{"compound": "Y3AlN4", "space_group": "Cmc21, No. 36", "method": "r2SCAN meta-GGA", "calculated density [g cm⁻³]": 5.24, "formation energy with respect to competing phases [meV/atom]": 116, "energy of cohesion [eV per atom]": 6.15}
{"compound": "Zn2CoMnO4", "space_group": "P3m1", "method": "r2SCAN+U", "calculated density [g cm⁻³]": 5.25, "formation energy with respect to competing phases [meV/atom]": 15}
{"compound": "RhNbF8", "space_group": "P21/c, No. 14", "method": "r2SCAN+rVV10", "calculated density [g cm⁻³]": 4.20, "formation energy with respect to competing phases [meV/atom]": 83, "energy of cohesion [eV per atom]": 4.63}
{"compound": "FeGa2Sn", "space_group": "P42/mnm, No. 136", "method": "r2SCAN meta-GGA", "calculated density [g cm⁻³]": 7.38, "formation energy with respect to competing phases [meV/atom]": 213, "energy of cohesion [eV per atom]": 3.27, "N(EF) [per eV per atom]": 0.25}
{"compound": "Cu2Fe2WS5", "space_group": "P-1, No. 2", "method": "r2SCAN+rVV10", "calculated density [g cm⁻³]": 5.54, "formation energy with respect to competing phases [meV/atom]": 72, "energy of cohesion [eV per atom]": 4.72, "N(EF) [per eV per atom]": 0.17}
{"compound": "Sc5Hf5Si6", "space_group": "Amm2, No. 38", "method": "r2SCAN meta-GGA", "calculated density [g cm⁻³]": 7.17, "energy of cohesion [eV per atom]": 5.78, "N(EF) [per eV per atom]": 0.364}
{"compound": "ScMn2Ir3Si3", "space_group": "Pnma, No. 62", "method": "r2SCAN meta-GGA", "calculated density [g cm⁻³]": 10.20, "formation energy with respect to competing phases [meV/atom]": 12, "energy of cohesion [eV per atom]": 5.97, "N(EF) [per eV per atom]": 0.22}
{"compound": "LaAu3Zn5", "space_group": "P63/m, No. 176", "method": "r2SCAN meta-GGA", "calculated density [g cm⁻³]": 10.68, "formation energy with respect to competing phases [meV/atom]": 7, "energy of cohesion [eV per atom]": 2.85, "N(EF) [per eV per atom]": 0.41}
{"compound": "In3N", "space_group": "P63/mcm, No. 193", "method": "r2SCAN meta-GGA", "calculated density [g cm⁻³]": 7.20, "formation energy with respect to competing phases [meV/atom]": 270, "energy of cohesion [eV per atom]": 2.78, "N(EF) [per eV per atom]": 0.19}
{"compound": "sapphire (Al2O3)", "method": "r2SCAN meta-GGA", "calculated density [g cm⁻³]": 3.99, "energy of cohesion [eV per atom]": 6.45, "measured": "density 3.98 g/cm³ (ceramic, sintered), cohesive energy 6.342 eV per atom (hexagonal, 0 K)"}
{"compound": "Be7Si2O11", "space_group": "C222, No. 21", "method": "r2SCAN meta-GGA", "calculated density [g cm⁻³]": 3.08, "formation energy with respect to competing phases [meV/atom]": 94, "energy of cohesion [eV per atom]": 6.24}
{"compound": "Ba3La2Sb4", "space_group": "P-1", "method": "r2SCAN meta-GGA", "calculated density [g cm⁻³]": 5.68, "formation energy with respect to competing phases [meV/atom]": 34, "energy of cohesion [eV per atom]": 4.08}